Calculated properties

When a Cl atom (bonded to Al, and to Hf of the surface) of intact adsorbed AlMe2Cl on amorphous HfO2 with 6.7 F per nm² (coverage 0.84 per nm²) is calculated with r2SCAN on r2SCAN+rVV10 geometries (remark: one small patch, and a learned potential made the glass; the surface is metastable, as it has a lower form), the ground-state QTAIM charge of Cl is -0.78 e, the net Bader charge of the core-ionized chlorine atom, core-hole charge included is -0.01 e and the extra electrons in the adsorbate's Bader volumes with the core hole relative to the ground state (overestimate of charge transfer) is 0.15.
We ran r2SCAN on r2SCAN+rVV10 geometries on a Cl atom (in Cl3Ti; bonded to Ti) of the adsorbed product of the step TiCl4 → TiCl3* + Cl* on clean AlN(10-10) surface (coverage 1.08 per nm²) (remark: the product may have lower forms) and found that its ground-state QTAIM charge of Cl is -0.57 e, its net Bader charge of the core-ionized chlorine atom, core-hole charge included is 0.09 e and its extra electrons in the adsorbate's Bader volumes with the core hole relative to the ground state (overestimate of charge transfer) is 0.36.
When a Cl atom (bonded to Ti; one of 2 alike) of intact adsorbed TiCl4 on hydroxylated m-ZrO2(-111) slab with 4.5 bridge-bonded OH per nm² of surface (coverage 0.75 per nm²) is calculated with r2SCAN on r2SCAN+rVV10 geometries (remark: a bond of the surface opens), the ground-state QTAIM charge of Cl is -0.56 e, the net Bader charge of the core-ionized chlorine atom, core-hole charge included is 0.08 e, the extra electrons in the adsorbate's Bader volumes with the core hole relative to the ground state (overestimate of charge transfer) is 0.27 and the initial-state ΔBE(Cl 2p3/2) range across like atoms (max − min) is 0.25 eV.
We ran r²SCAN on the V_N–Cl complex in Nb4N3 (space group I4/mmm, tetragonal) (the lowest of the inequivalent N sites, Cl next to 6 Nb and 8 N) and found that its q_Bader(Cl) is -0.96 e and its volume of the Cl atom's Bader basin is 15.2 Å3.
When a defect pair of a Cl atom occupying an O lattice site and a Be atom occupying a Ga lattice site in monoclinic gallium oxide (charge +2, on the O site with 3 Ga at 1.84 to 1.94 Å and the Ga site with 4 O at 1.84 to 1.87 Å, atom: Cl with 1 O at 1.69 Å, 1 Be at 2.31 Å and 1 Ga at 2.53 Å, part of the defect) is calculated with r²SCAN (remark: the ground state's spin is unsure), the Cl Bader charge q (ground state) is 0.08 e.
We ran r²SCAN on the Cl interstitial in niobium carbide (space group Fm-3m, cubic) (most stable site, Cl takes a site of C and pushes that atom out, Cl next to 6 Nb and 6 C, host C displaced off the lattice sites) and found that its q_Bader(Cl) is -0.83 e and its volume of the Cl atom's Bader basin is 14.9 Å3.
When a Cl atom (in Cl4Ta; bonded to Ta, and to Al of the surface; one of 2 alike) of the adsorbed product of the step TaCl5 → TaCl4* + Cl* on bare Al(111) (coverage 0.91 per nm²) is calculated with r2SCAN on r2SCAN+rVV10 geometries (remark: the product may have lower forms), the ground-state QTAIM charge of Cl is -0.74 e, the net Bader charge of the core-ionized chlorine atom, core-hole charge included is -0.11 e and the extra electrons in the adsorbate's Bader volumes with the core hole relative to the ground state (overestimate of charge transfer) is 0.67.
When a Cl atom (bonded to 3 F, and to N of the surface) of intact adsorbed ClF3 on Si(100)(2×1) with 0.5 ML NH2 and 0.5 ML H paired on each dimer, with NH2 confined to one side of the row (coverage 0.85 per nm²) is calculated with r2SCAN on r2SCAN+rVV10 geometries (remark: at best metastable, as a reacted form is lower), the ground-state QTAIM charge of Cl is 1.04 e.